According to transition-state theory on RPBE//r2SCAN+rVV10, the reaction H2(g) + Cl* → H* + HCl(g) (exchange with a surface group; the two bonds swap partners) at a surface Si atom on strained Si(001)-2x1:Cl (+1.5% in-plane, negative for compression) (2.44 nm² cell) (remark: not checked against measurements) has a log10 of the rate of crossing the barrier in s⁻¹ (from the gas at 1 Torr, per free site, 400 °C) of -13.1, a log10 of the rate of crossing the barrier in s⁻¹ (from the gas at 1 Torr, per free site, 600 °C) of -9.1, a log10 of the rate of crossing the barrier in s⁻¹ (from the gas at 1 Torr, per free site, 800 °C) of -6.6 and a log10 of the rate of crossing the barrier in s⁻¹ (from the gas at 1 Torr, per free site, 1000 °C) of -4.8.
At the GGA-PBEsol level, PtAl2 (space group Fm-3m) (fluorite-type structure, in tension along [100], other stresses relaxed) shows a true tensile stress (at 1% tensile strain) of 0.92 GPa, a true tensile stress (at 2.5% tensile strain) of 2.20 GPa, a true tensile stress (at 5% tensile strain) of 4.22 GPa and a true tensile stress (at 7.5% tensile strain) of 6.08 GPa.
According to r2SCAN+rVV10 on r2SCAN geometries, one impact of a neutral 50 eV Ar atom on monoclinic HfO2(-111) after fluorination to a coverage of 18.3 F/nm² (incident along the normal, on a line that passes 1.14 Å from F 1.0 Å above the top and 1.30 Å from Hf 0.5 Å below the top, slab at 0 K, at the moment of the greatest force on the projectile) (remark: not checked against measurements; one trajectory, not a mean) has a potential energy (relative to the slab at rest and the projectile far away) of 21.61 eV.
At the transition-state theory on optB88-vdW//r2SCAN+rVV10 level, the reaction O-H* + ZrCp(NMe2)3 → O-Zr(NMe2)3* + CpH (ZrCp(NMe2)3 = (cyclopentadienyl)tris(dimethylamido)zirconium) on a-SiO2 with an OH site density of 4.1 sites/nm² (1.45 nm² cell, gas at 10 Pa) (remark: r2SCAN+rVV10 missed its lab check on sticking probabilities; a lower path may exist; one patch of a glass that a learned potential made; the saddle may be that of another motion; the slab has a lower form; with estimated vibrations) shows a log10 of the rate constant of the reaction from the adsorbed state in s⁻¹ (250 °C) of -2.0.
According to r²SCAN, an In atom (neighbours O at 2.10, 2.15, 2.17, 2.25, 2.27 and 2.54 Å; nearest metal Ga at 3.00 Å; 3.88 Å from the defect) at an O vacancy holding one H (charge 0; as H on metal; the missing O was bonded to 1 In, 1 Ga and 1 Zn; nearest metals Ga at 1.8 Å, Zn at 2.1 Å, In at 2.5 Å, Zn at 2.7 Å and Zn at 3.2 Å) in amorphous InGaZnO4 (remark: not checked against measurements; a learned potential made the glass; it may ionize in a larger cell; this method's Ga and In couplings were 30 to 70% too small in two measured radicals; the isotropic part lacks core polarization; this form is never the stable one in HSE06) has an isotropic ¹¹⁵In hyperfine coupling of 215 MHz, a principal ¹¹⁵In hyperfine value (smallest in size) of 211 MHz, a principal ¹¹⁵In hyperfine value (middle in size) of 212 MHz and a principal ¹¹⁵In hyperfine value (largest in size) of 223 MHz.
At the optB88-vdW//r2SCAN+rVV10 level, the reaction NiCp2 → C10H9Ni* + H* (by C-H scission; NiCp2 = bis(cyclopentadienyl)nickel) on bare Ru(0001) (1.01 nm² cell) (remark: r2SCAN+rVV10 missed its lab check on barriers; crowded by its periodic images; the adsorbed molecule has a nearly broken bond) shows an activation barrier (from the adsorbed state) of 0.31 eV.
According to ωB97M-V//ωB97X-D3(BJ), gaseous MoCl3(PMe3)2 (name: trichlorobis(trimethylphosphine)molybdenum) (remark: not checked against measurements) has a vertical ionization energy of 6.94 eV, an adiabatic ionization energy of 6.10 eV, a vertical electron affinity of 1.33 eV, an adiabatic electron affinity of 1.76 eV and an anion vertical detachment energy of 2.14 eV.
According to transition-state theory on optB88-vdW//r2SCAN+rVV10, bis(tert-butylimido)bis(dimethylamido)molybdenum adsorbed on a full inhibitor layer of acetic acid (bound by AcOH + NH2* → C2H3O2* + NH3; 4.3 per nm²), less one molecule per cell, on amorphous Si3N4 with 4.3 NH2 and 4.3 NH per nm² (1.16 nm² cell) (remark: not checked against measurements; one patch of a glass that a learned potential made; the slab has a lower form; with estimated vibrations) has a Arrhenius activation energy of molecular desorption (250 °C) of 1.16 eV, a log10 of the rate constant of molecular desorption in s⁻¹ (150 °C) of 5.9, a log10 of the rate constant of molecular desorption in s⁻¹ (250 °C) of 8.6 and a log10 of the rate constant of molecular desorption in s⁻¹ (350 °C) of 10.3.
According to r2SCAN+rVV10, a 6-atom Mo cluster on monolayer 1T-SnS2 (unreacted with the surface) (remark: this method missed its lab check; rests on an intact structure that is metastable against reacting with the surface; the flat form isn't level) has an energy of the heaped or upright form less the flat-lying form of -1.98 eV.
According to r²SCAN, N on O's site in monoclinic ZrO2 (space group P21/c) (charge -1, on the O site with 4 Zr at 2.15 to 2.27 Å) has a Bader charge of Zr (mean over 2 atoms 2.1 Å from the defect's centre) of 2.60 e, a Bader charge of Zr (mean over 2 atoms 2.2 Å from the defect's centre) of 2.62 e, a Bader charge of O (one atom 2.6 Å from the defect's centre) of -1.30 e, a Bader charge of O (mean over 3 atoms 2.7 Å from the defect's centre) of -1.36 e, a Bader charge of O (one atom 2.8 Å from the defect's centre) of -1.36 e and a Bader charge of O (mean over 3 atoms 3.0 Å from the defect's centre) of -1.30 e.
At the RPA@PBEsol//r2SCAN+rVV10 level, EtOH adsorbed on amorphous Al2O3 with 7.2 OH per nm² (coverage 0.90 per nm², intact) (remark: not checked against measurements; one small patch, and a learned potential made the glass; the surface is metastable, as it has a lower form) shows an adsorption energy (negative if bound) of -0.97 eV.
At the transition-state theory on ωB97M(2)//PBE0-D3(BJ) level, the gas-phase reaction Si2H6 + H2O → SiH3(OH) + SiH4 (remark: not checked against measurements; the barrier from the reactants' complex may be much higher) shows a log10 of the rate per molecule in s⁻¹ under 100 Pa of the co-reactant (200 °C) of -15.3, a log10 of the rate per molecule in s⁻¹ under 100 Pa of the co-reactant (300 °C) of -12.0 and a log10 of the rate per molecule in s⁻¹ under 100 Pa of the co-reactant (400 °C) of -9.6.
At the r2SCAN+rVV10//rev-vdW-DF2 level, the reaction Mo(PF3)6(g) + 3 O2(g) → Mo(s) + 6 POF3(g) (remark: this method missed its lab check, putting depositions too far uphill) shows an electronic reaction energy of -14.40 eV, a reaction free energy with each gas at 1 bar (200 °C) of -15.71 eV, a reaction free energy with each gas at 1 bar (300 °C) of -15.97 eV and a reaction free energy with each gas at 1 bar (400 °C) of -16.21 eV.
At the RPBE level, N substituting for Si in NbSi2 (space group P6_222) (remark: not checked against measurements) shows a formation energy relative to that of N's most stable site (extreme Nb-rich limit, where a native defect costs no energy) of 0.22 eV, a formation energy relative to that of N's most stable site (extreme Si-rich limit, where a native defect costs no energy) of 3.10 eV and a formation energy relative to that of N's most stable site (chemical potentials midway between their two extremes) of 1.27 eV.
According to LDA, a bilayer of α-In2Se3-type In2S3 (fourfold side down) sliding from AbBcA BaAcB to AbBcA CbBaC stacking (sites lettered from the bottom, anions in capitals) (remark: not checked against measurements; rough, as the gap is nearly or fully closed; a layer's own planes slip at some shifts, so it may keep its form only by symmetry; the LDA lacks long-range dispersion) has an interlayer binding energy (in AbBcA BaAcB stacking) of 10.08 meV/Å².
At the BEEF-vdW on rev-vdW-DF2 geometries level, an ordered monolayer of the alcohol C8H18O (R-OH → RO* + ½ H2, R = octyl) on bare Co(0001) surface (remark: not checked against measurements; a small difference, which magnifies errors) shows a reaction energy per added molecule (on going from 3.81 to 4.76 per nm², negative if favourable) of 0.0 eV and a reaction energy per added molecule (on going from 4.76 to 5.44 per nm², negative if favourable) of 0.3 eV.
According to r2SCAN+rVV10, scandium-doped wurtzite GaN (50% of cation sites) ((0001) film at -3% biaxial strain, one quasi-random Ga24Sc24N48 cell, uniform polarization reversal through the layered hexagonal structure) has a volume per cation site (at the transition state) of 22.79 Å³, a c/a ratio (at the transition state) of 1.489 and a calculated band gap (at the transition state) of 2.06 eV.
According to LC-ωPBE-D3(BJ)/SMD//B3LYP-D4, the aqueous cleavage of the Sn-O bond of Sn(OH)3-OIn(OH)2(H2O) (a cluster model of an oxide of In, Ga, Zn or Sn, such as IGZO or ITO) by H3PO4 (3 further explicit waters, etchant at 1 mol/L, an alternative to the lowest path found, a path on which the metal first binds the new group) (remark: this method missed its lab check; the metal has fewer neighbors than in many solids, so may react far more easily than its film; the metal may hold too few waters; ωB97M-V's barriers on metals are below measured ones; forms with a further bridge, which can be much lower, were left out) has a Gibbs energy barrier at 25 °C (largest rise from the reactants or any minimum reached first) of 73.4 kJ/mol.
At the GGA-PBEsol level, Ga0.75Sc0.25N in the flat-layer P6_3/mmc-type hexagonal structure (planarity imposed), 8.33% of cation sites occupied by Y (stress-free, one quasi-random Ga32Sc12Y4N48 cell) (remark: not checked against measurements) shows an energy relative to the wurtzite phase of 198.2 meV per formula unit.
At the r2SCAN+rVV10 level, AlCl3 on clean Ni(111) (coverage 1.20 per nm², intact) (remark: this method missed its lab check; at best metastable, as a reacted form is lower in r2SCAN+rVV10) shows an adsorption energy (against half a free Al2Cl6 molecule) of -1.50 eV.
According to ωB97X-D3(BJ), the product complex for the gas-phase ligand-exchange reaction TiF4 + AlI3 → TiF3I + AlFI2 (singlet) has a Ti-F distance (bond that the reaction breaks) of 2.02 Å, a Ti-F Mayer bond order (bond that the reaction breaks) of 0.39, a Al-I distance (bond that the reaction breaks) of 4.29 Å, a Al-I Mayer bond order (bond that the reaction breaks) of 0.00, a Ti-I distance (bond that the reaction forms) of 2.49 Å and a Ti-I Mayer bond order (bond that the reaction forms) of 1.36.
At the r2SCAN with HSE06 band edges level, Hf substituting for Al in MgAl2O4 spinel (in the growth that favours it most, with chemical potentials relative to the elements of -0.73 eV for Hf and -0.41 eV for Al) (remark: not checked against measurements) shows a formation energy with Fermi level at valence band top (charge +1) of -3.31 eV, a formation energy with Fermi level at valence band top (charge -1) of 10.14 eV and a formation energy with Fermi level in mid gap of 0.28 eV.
At the r2SCAN + Boltzmann transport with a constant mean free path level, Ru3Al2B2 (space group Cmmm) (r2SCAN structure, axes c < a < b) (remark: this method missed its lab check; the bands' parts of the mean Hall coefficient nearly cancel, so unequal scattering could change even its sign) shows an apparent carrier density from the size of the mean Hall coefficient at 295 K of 12.9 ×10²² cm⁻³ and a Hall mobility at 295 K per nm of mean free path of 0.333 cm²/(V s).
According to r2SCAN+rVV10, the reaction Ga(CH3COO)3* + 3 H* (on O) → Ga vacancy holding 3 H + Ga(CH3COO)3(g) at a top Ga atom (originally bonded to 3 O) on unmodified β-Ga2O3(010) surface (1.37 nm² cell) (remark: not checked against measurements; a state may be metastable; the surface is metastable, as it has a lower form) has a desorption energy of the etch product of 5.17 eV.
According to ωB97X-D3(BJ), gaseous [(InI3)2]⁻ (doublet, anion of: indium triiodide dimer) has a lowest Hirshfeld spin population on one I atom of 0.00 and a highest Hirshfeld spin population on one I atom of 0.19.
At the r2SCAN with HSE06 band edges level, F substituting for Ge in GeSi3 (space group P-4m2) (an ordered alloy) (remark: this method missed its lab check) shows a highest stable charge of 1 e.
At the PBEsol (partly with r2SCAN force constants) + T-matrix and Boltzmann transport level, Ni substituting for Si in 3C-SiC (charge +2, no free-carrier scattering, 1e20 defects/cm³) (remark: the same calculation in r2SCAN missed its lab check on dopants that give free carriers; the defect's scattering is probably a little low; may not be converged in the phonon mesh; from a small supercell, whose images affect the defect strongly) shows a lattice thermal conductivity at 300 K (with only the defect's force-constant change) of 293 W/(m K).
According to ωB97X-D3(BJ), the transition state for the gas-phase addition reaction RuOF4 + CH3OH → Ru(CH3O)(OH)F4 (singlet path) (remark: spin-contaminated) has a H-O distance (breaking bond) of 1.31 Å, a H-O Mayer bond order (breaking bond) of 0.34, a Ru-O distance (forming bond) of 1.99 Å, a Ru-O Mayer bond order (forming bond) of 0.78, a H-O distance (forming bond) of 1.16 Å and a H-O Mayer bond order (forming bond) of 0.56.
At the r2SCAN-D4//ωB97X-D3(BJ) level, the gas-phase dissociation NOI → NO + I (remark: not checked against measurements) shows a bond dissociation energy at 0 K of 1.00 eV.
According to r2SCAN+rVV10, H2O on a GaN(10-10) slab terminated by one OH per top Ga atom and one H per top N atom (coverage 1.01 per nm², intact) has a net Bader charge on the adsorbate of -0.02 e and a vacuum level shift on adsorption of -0.23 eV.
At the rev-vdW-DF2 level, the reaction TiNCl* + H* → TiN* + HCl* on N/Ti-terminated TiN(100) (remark: this method missed its lab check; freeing the products takes more than this barrier; a lower minimum lies just before the saddle; only an estimate, as no saddle converged; a reactant or product has no intact minimum) shows an activation barrier from the separately adsorbed reactants of 2.05 eV.
According to r2SCAN+rVV10, free-standing monolayer h-BN with a four-atom hole (one N and its three neighbours) whose 6 rim atoms are O-substituted, plus one adsorbed W atom (where it lands) has a Bader charge of W of 0.08 e, a Hirshfeld moment of W of 5.60 μB, a net spin moment of 6 μB, a shortest W-O distance of 3.13 Å and a shortest W-B distance of 3.43 Å.